Calculations on HfS₂ (P-3m1) with N replacing 2.08% of the S atoms, i.e. 6.2×10²⁰ N atoms per cm³ (layered crystal in bulk form, neutral dopant superlattice, r2SCAN+rVV10 cell parameters of the undoped host, SOC excluded) with r²SCAN on r²SCAN+rVV10 geometries (remark: the same calculation in HSE06 missed its lab check) yield a hole conductivity effective mass of 0.900 m₀ and a bare plasma energy of 0.975 eV.
Calculations on Ni solute at the Σ9 (111)/(1̄1̄5)[11̄0] asymmetric tilt GB in fcc Cu (segregation site: most open Cu, boundary area per solute atom = 1.00 nm²) with DFT-r2SCAN (remark: this method missed its lab check) yield a solute segregation energy, referenced to a substitutional site in bulk Cu (negative values favour segregation) of 0.12 eV.
With optB86b-vdW on r²SCAN geometries, we obtain for Fe migration by the interstitial mechanism in WSi2 (I4/mmm) (remark: not checked against measurements; may not be converged with the cell's size; a lower path may be missing) a solution energy at the highest saddle point, relative to bulk Fe of 5.93 eV.
Calculations on H₂O on Cl/Mo(321) at an Cl precoverage of 7.2 atoms/nm² (periodic surface cell of 1.11 square nanometres) with rev-vdW-DF2 (remark: this method missed its lab check on clean surfaces) yield an adsorption energy (negative values indicate binding) of -0.68 eV and a ΔΔE_ads vs. clean surface (positive = weaker binding) of 0.17 eV.
With DFT-r2SCAN, we obtain for an O atom (bonded to 2 Ga and 1 Zn; 2.52 Å from the defect) at an O vacancy (charge +2; the missing O was bonded to 1 Ga and 3 Zn; nearest metals Zn at 2.4 Å, Zn at 2.5 Å, Zn at 2.6 Å, Ga at 2.7 Å and In at 3.1 Å) in amorphous indium gallium zinc oxide with an atomic ratio of In:Ga:Zn = 3:2:1 (remark: such values missed their lab check; a learned potential made the glass) an electric quadrupole coupling constant C_Q of the O-17 nucleus of 5.27 MHz and a quadrupolar asymmetry parameter ηQ of 0.52.
With r²SCAN ΔSCF on r²SCAN+rVV10 geometries, we obtain for a surface Ga atom (bonded to 4 O, and to O of the adsorbate; 1.9 Å below the adsorbate-free surface's top heavy atom) beside the adsorbed product of the step OH* + MeSO3H → O3SMe* + H2O on hydroxylated (010) surface of β-Ga₂O₃ with OH densities of 5.8 nm⁻² (terminal) and 5.8 nm⁻² (bridging) (at a coverage of 0.73/nm²) (remark: its lab check passed, but had no case like this; the product may have lower forms) a Ga 2p3/2 relative binding energy (substrate line set to zero) of 0.51 eV, a Ga 2p3/2 initial-state shift vs. the substrate line of 0.37 eV and a final-state contribution to the Ga 2p3/2 core-level shift relative to the substrate peak of 0.14 eV.
With DFT-r2SCAN, we obtain for copper segregated at the Rh(111)∥TiN(001) coincidence interface (one solute per 1.00 nm² of interface, lattice-matched at 16:11 surface cells with a 4.3° twist, mismatch strain of 2.4% and -0.8% taken up by TiN) (remark: not checked against measurements; an idealized interface, with no sites tried inside the TiN) a solute segregation energy to the lowest-energy site from a substitutional site in bulk Rh (negative if bound) of -0.25 eV.
Calculations on wz-Al₀.₇₅Sc₀.₂₅N with Zr and compensating vacancies on 6.25% and 2.08% of the cation lattice sites, respectively (biaxially strained (0%) (0001) film, single Al₃₂Sc₁₂Zr₃N₄₈ SQS, coherent polarization reversal through the layered hexagonal phase) with r²SCAN+rVV10 yield a VTS per cation of 20.93 Å3, a ratio of lattice constants c/a at the transition state of 1.375 and a theoretical band gap Eg (at the transition state) of 1.92 eV.
With DFT-r2SCAN, we obtain for a free-standing 1.13 nm thick (101) film of W2N (I41/amd) (18 atomic layers, both faces W-terminated and cut 0.94 Å above the next N/W layer, 300 K, current along [010]) (remark: not checked against measurements; magnetic here, unlike the bulk, perhaps spuriously; functionals differ widely on its moments) a width-normalized ballistic conductance at ΔEF = -0.2 eV of 5.95 G₀/nm, a width-normalized ballistic conductance at ΔEF = -0.1 eV of 6.34 G₀/nm, a width-normalized ballistic conductance at ΔEF = +0.1 eV of 6.65 G₀/nm and a width-normalized ballistic conductance at ΔEF = +0.2 eV of 7.02 G₀/nm.
Calculations on a substitutional vanadium impurity at the Nb site in rhombohedral LN (R3c, rhombohedral) with r²SCAN with HSE06 band edges (remark: less sure for a partly filled d or f shell; the host's gap is unsure; this method missed its lab check) yield a (−2/−3) level relative to the valence band maximum of 4.35 eV and a (−2/−3) level's depth below the conduction band minimum of 0.68 eV.
With DFT-r2SCAN, we obtain for an O atom (bonded to 4 In; 2.54 Å from the defect) at an O vacancy (charge 0; the missing O was bonded to 3 In and 1 Ga; nearest metals Ga at 1.6 Å, In at 2.1 Å, In at 2.3 Å, In at 2.6 Å and In at 3.2 Å) in a-InGaO (In:Ga = 1:1) (remark: not checked against measurements; a learned potential made the glass; with the core hole its sign may differ) an initial-state O 1s binding energy relative to the average for oxygen in the defect-free film of 0.32 eV and an initial-state oxygen 1s core-electron binding energy minus that of the same atom without the defect of 0.15 eV.
With CCSD(T)//ωB97X-D3(BJ), we obtain for the gas-phase protolysis Ni(CH2CHCH2)Cp + H2O2 → Ni(OOH)Cp + CH3CHCH2 (remark: the same calculation in ωB97M-V missed its lab check on transition metals' reaction enthalpies; a large T1 diagnostic) an enthalpy of reaction at 298 K of 59.9 kJ/mol.